Calculations on Al3AsSb2 (space group P-4m2) (in the Ga3AsSb2 lattice) with r2SCANh yield a theoretical bandgap of 1.59 eV.

With DFT (r2SCAN), we obtain for NiCuTe (space group P4/nmm) an ab-plane electron-phonon resistivity at 300 K of 28.52 uOhm cm, a c-axis ρ_e-ph at 300 K of 36.46 uOhm cm, an electron-phonon interaction constant lambda of 0.469 and a mean free path of electrons at 300 K of 4.392 nm.

Calculations on Al3GaO4 (space group P1) with DFT-PBEsol (remark: doubtful) yield a m_e* of 0.61 m_e.

Calculations on Cs2K3NaH4F2 (space group C2) with DSH yield a theoretical direct band gap of 6.353 eV.

Calculations on AlGa2NAs2 (space group Imm2) with PET-MAD-S 1.6 (machine-learned potential) yield a Debye temperature (elastic) of 408.1 K.

With DFT (r2SCAN), we obtain for GaAl4N2Sb3 (space group I-4m2) a ρ of 4.872 g/cm3, an average nearest-neighbor distance of 2.229 Å, an a-axis lattice constant of 3.688 Å, a unit-cell parameter c of 28.61 Å and a ⟨d⟩ from the Sb site to its 4 NNs of 2.630 Å.

With BEEF-vdW, we obtain for W2TiSiC4 (space group P3m1) ((0001) biaxial strain, ε_∥ = +2%, ε_⊥ = 0) a D(E) averaged from about 0.2 eV below to about 0.2 eV above E_F of 0.511 states/eV per atom, a strain-induced change in total energy of 12.88 meV atom⁻¹ and an average in-plane stress (tensile positive) of 8.048 GPa.

Calculations on Bi2Te2O7 (space group C2/m) (+2% axial strain in the [100] direction) with optB88-vdW yield a theoretical bandgap of 2.68 eV.

With hybrid DFT (HSE06), we obtain for CaY2Pt3 (space group P4/mmm) (remark: doubtful: it includes the strain energy of another functional's geometry) a ΔE_f of -1.22 eV/atom.

With hybrid DFT (HSE06), we obtain for Cu2CaGeSe4 (space group I-42m) a theoretical bandgap of 1.82 eV.

Calculations on Ti2Sn3S4Se6 (space group P3m1) with rVV10 yield a ΔE_f of -0.67 eV/atom.

With DFT-PBEsol, we obtain for BaEu3Zn2 (space group P4mm) a D(E) averaged from about 0.2 eV below to about 0.2 eV above E_F of 1.705 states/eV per atom, an electron spin polarization in an energy window around E_F of 43.03 %, a shear modulus (VRH average) of 15.50 GPa, a Young's modulus E in the Hill approximation of 37.65 GPa, an elastic stiffness coefficient c11 of 43.85 GPa and an elastic stiffness coefficient c12 of 14.56 GPa.

Calculations on KAu2 (space group Imma) with HISS yield a minimum optical phonon frequency ω_min at the Γ point (imaginary modes negative) of 38.54 cm^-1.

Calculations on AgYAl4 (space group Immm) (in the MgYAl4 lattice) with r2SCAN+rVV10 yield a D(E) averaged from about 0.2 eV below to about 0.2 eV above E_F of 0.407 states/eV per atom.

Calculations on In6P3Sb2As (space group C2/m) with hybrid DFT (HSE06) yield an average volume per atom of 23.4 Å³/atom.

With r2SCAN+SOC, we obtain for BaFe2Si2N (space group I4/mmm) a D(E) averaged from about 0.2 eV below to about 0.2 eV above E_F of 0.449 states/eV per atom, a largest on-site spin moment of 2.184 μ_B and a maximum absolute local orbital moment of 0.055 μ_B.